Computed values

Q: What does DFT-PBE give for the (11-20) surface of CdZnSSe (space group R3m) (6.0 Å film)?
A: The conduction band minimum below the vacuum level is 3.77 eV.

Q: What does DFT (LDA) give for the (100) surface plane of Au (space group I4/mmm, No. 139) (15.2 Å slab)?
A: The density of electronic states g(E) within roughly 0.2 eV on either side of the Fermi level is 0.314 states/eV per atom.

Task: estimate the DFT-PBE result for Ru incorporated on the Nb sublattice (RuNb) in R-Nb₂O₅ (dopant: Ru, 12.5%).
Answer: M_tot per cell 2.999 μB and largest single-site spin moment (m_max) 1.724 μB

Task: estimate the DFT-PBEsol result for a neutral Si vacancy (VSi) (site 2 of 4) in GeSi₂N₄ (space group Pm, No. 6) (periodic cell with 42 atoms).
Answer: average outward movement of the atoms coordinating the defect site 0.124 Å and maximum displacement of a host atom from its unrelaxed position 0.241 Å

Task: estimate the PBEsol+D3 result for a freestanding sheet of Bi₃SbS₂TeSe₃ (space group Cm, No. 8) (number of layers: 1) (remark: doubtful).
Answer: conduction band minimum below the vacuum level 5.01 eV

Task: estimate the PBE0 result for a freestanding sheet of hafnium zirconium sulfide Hf₂Zr₃S₁₀.
Answer: theoretical width of the largest electronic gap close to EF 2.756 eV and theoretical gap between the highest occupied and lowest unoccupied levels 2.756 eV

Q: What does DFT-PBE give for Si₉Ge₃N₁₆ (space group P1, No. 1)?
A: The a-axis length is 5.740 Å, the cell length b is 7.924 Å and the length of lattice vector c is 7.944 Å.

Task: estimate the DFT (LDA) result for a sheet of C (space group R-3m) (3 layers).
Answer: cleavage energy Ecl 0.10 J m-2

Q: What does PET-OMat-S (machine-learned potential) give for Cs4Sb3AsP2 (space group Cm)?
A: The vt (polycrystal) is 1.105 km/s and the Debye characteristic temperature from elastic data is 102.5 K.

Q: What does DFT-PBE give for Ag incorporated on the Li sublattice (AgLi) in lithium titanium oxide LiTi₂O₄ (space group I4₁/amd, No. 141) (sublattice concentration 1/4)?
A: The density of electronic states g(E) within roughly 0.4 eV on either side of the Fermi level is 0.366 states/eV per atom.

Q: What does DFT (r2SCAN) give for a neutral Mo vacancy (VMo) in WMoSTe₃ (space group P3m1, No. 156) (periodic cell with 24 atoms) (remark: doubtful)?
A: The M_tot per cell is 0.375 μB and the largest single-site spin moment (m_max) is 0.055 μB.

Task: estimate the PBE0@PBE result for the (010) surface plane of tantalum oxide Ta₂O₅ (space group Cmmm, No. 65) (13.0 Å slab).
Answer: theoretical electronic band gap 3.48 eV
Experimentally, bulk Ta2O5 (phase not stated) has a band gap of 3.9 eV.

Q: What does DFT (r2SCAN) give for the (0001) surface plane of rhombohedral Ni₃S₂ (4.7 Å slab)?
A: The density of electronic states g(E) within roughly 0.2 eV on either side of the Fermi level is 1.157 states/eV per atom.

Q: What does DFT-PBE give for a neutral K vacancy (VK) in KRbAgAlF₆ (space group F4̄3m, No. 216) (periodic cell with 40 atoms)?
A: The M_tot per cell is 1 μB and the largest single-site spin moment (m_max) is 0.187 μB.

Q: What does DFT-PBE give for the iron aluminum boride FeAl₂B₆ (space group R3̄m, No. 166)?
A: The a-axis length is 5.159 Å and the length of lattice vector c is 9.609 Å.

Q: What does PET-MAD-S 1.6 (machine-learned potential) give for In2Ga6As5N3 (space group Pm)?
A: The formation energy from the elements is -0.22 eV atom⁻¹.

Task: estimate the DFT (r2SCAN) result for the (110) surface plane of chalcopyrite CdSiAs₂ (6.3 Å slab).
Answer: VBM depth below vacuum 5.31 eV

Task: estimate the DFT-PBEsol result for the (100) surface plane of MnP-type CoP (7.5 Å slab).
Answer: theoretical electronic band gap 0.00 eV

Task: estimate the DFT-PBE result for Al₄P₃Sb (space group Cm, No. 8).
Answer: atomic volume 23.0 Å^3/atom

Task: estimate the DFT-PBE result for the (112̄0) surface plane of Al₃AsSb₂ (space group P3m1, No. 156) (10.6 Å slab).
Answer: theoretical electronic band gap 0.57 eV

Q: What does rSCAN give for a freestanding sheet of yttrium chloride YCl₃ (space group C2/m, No. 12) (number of layers: 2)?
A: The VBM depth below vacuum is 8.71 eV.

Q: What does DFT-PBE give for the (100) surface plane of Nb₂W₂Mo intermetallic (space group C2/m, No. 12) (19.4 Å slab) (remark: doubtful: it includes the strain energy of another functional's geometry)?
A: The γ_surf is 2.83 J m-2.

Task: estimate the DFT-PBEsol result for Ge2SiN4 (space group P21/m).
Answer: theoretical minimum direct band gap 2.653 eV

Q: What does DFT-PBEsol give for the (11-20) surface of ZnHfO3 (space group R3c) (10.6 Å film)?
A: The theoretical electronic band gap is 2.89 eV.

Q: What does DFT-PBEsol give for the (112̄0) surface plane of niobium molybdenum nitride NbMoN₂ (space group P6̄m2, No. 187) (8.8 Å slab)?
A: The γ_surf is 1.96 J m-2.

Q: What does PET-OMAD-S (machine-learned potential) give for the (001) surface plane of titanium boride TiB (space group Pnma, No. 62) (4.5 Å slab)?
A: The γ_surf is 3.03 J m-2.

Q: What does DFT-PBEsol give for the (11-20) surface of Ga2AlNP2 (space group P3m1) (7.3 Å film)?
A: The ⟨dNN⟩ is 2.115 Å, the vertical distance between the film's topmost and bottommost nuclei is 6.312 Å and the minimum atomic pair distance r_min is 1.867 Å.

Q: What does DFT-PBEsol give for In incorporated on the Ga sublattice (InGa) in aluminum copper gallium oxide AlCu₂GaO₄ (space group P3̄m1, No. 164) (sublattice concentration 1/4)?
A: The a-axis length is 2.955 Å, the length of lattice vector c is 11.39 Å, the mean dopant–neighbour distance over the 6 closest atoms is 2.109 Å and the volumetric strain based on volume per atom is 3.242 %.

Q: What does WC give for a (010)-cut slab of gallium selenide Ga₂Se₃ (~12 Å thick, outermost Se replaced by Te)?
A: The VBM depth below vacuum is 4.98 eV.

Q: What does AM05 give for Ag incorporated on the Pd sublattice (AgPd) in palladium silicide Pd₂Si (space group Fm3̄m, No. 225) (sublattice concentration 1/16) (remark: doubtful: the average over energy may be far from the value at the Fermi level itself, and can even change the other way)?
A: The density of electronic states g(E) within roughly 0.4 eV on either side of the Fermi level is 0.478 states/eV per atom.

Task: estimate the r2SCAN+D3(BJ) result for a freestanding sheet of AgP₂SbSe₆ (space group C2, No. 5) (number of layers: 1).
Answer: ⟨dNN⟩ 2.326 Å, separation of the outermost nuclei along the surface normal 3.565 Å and a-axis length 6.613 Å

Task: estimate the rev-vdW-DF2 result for a neutral Mo antisite on the Nb site (MoNb) in NbMoS₂Se₂ (space group P6̄m2, No. 187) (periodic cell with 24 atoms).
Answer: density of electronic states g(E) within roughly 0.4 eV on either side of the Fermi level 0.458 states/eV per atom